Computed values

[TASK] N on O's site near the interface of Al2O3 on Al0.25Ga0.75N(0001), 2.8 Å into the amorphous Al2O3 from interface 1, the Ga face, (0001), of Al0.25Ga0.75N against Al2O3, at a site bonded to 4 Al (remark: one site in one model; a metastable level in HSE06; includes a wider rearrangement of the stack; its depth differs with its charge; the same calculation in HSE06 missed its lab check): ε(+1/0) − E_VBM, Al₀.₂₅Ga₀.₇₅N = 1.26 eV
[HSE06 hybrid DFT] gallium on the silicon site near the interface of Si₃N₄ on polar-face Al₀.₂₅Ga₀.₇₅N, 2.8 Å into the amorphous Si3N4 from interface 2, the N face, (000-1), of Al0.25Ga0.75N against Si3N4, at a site bonded to 4 N (remark: one site in one model; a metastable level; not converged with the cell's size; this method missed its lab check): ε(0/-1) − E_VBM, Al₀.₂₅Ga₀.₇₅N = 1.49 eV, Ec − E(0/-1), Al₀.₂₅Ga₀.₇₅N = 2.23 eV, thermodynamic transition level ε(0/-1) relative to the valence band maximum of amorphous Si₃N₄ = 0.89 eV, (0/-1) charge transition level below the CBM of amorphous Si₃N₄ = 3.56 eV